First-principles data

LAK on r2SCAN geometries predicts that an O atom (bonded to 1 In and 2 Ga; 2.68 Å from the defect) at interstitial H (charge -1; as H on metal; nearest metals In at 1.8 Å, Ga at 1.9 Å, Ga at 2.5 Å, Ga at 2.8 Å and In at 3.8 Å) in amorphous InGaZnO4 cooled from the melt at 3 K/ps (remark: such values missed their lab check; a learned potential made the glass; usually not the lowest form at this charge; includes a lasting rearrangement of the glass) has a ¹⁷O quadrupole coupling constant (C_Q) of 4.83 MHz.
r2SCAN predicts that the Σ9 (221)[1-10] symmetric tilt grain boundary in rock-salt MgO has a distance from the center of the largest interstitial hole to the nearest nucleus of 1.98 Å.
optB88-vdW//rev-vdW-DF2 gives the reaction cyclo[CH2CHCHCHCHCH]* → C6H6* + H* on Mo(110) (remark: the same calculation in rev-vdW-DF2 missed its lab check) an activation energy from the adsorbed reactant of 0.12 eV.
PBEsol + Boltzmann transport with electron-phonon scattering predicts that cubic lithium (Li) [Im-3m] has an intrinsic (phonon-limited) resistivity ρ at 295 K of 11.0 micro-ohm cm and an EMFP at 295 K (ρλ product / phonon-limited resistivity) of 8.57 nm.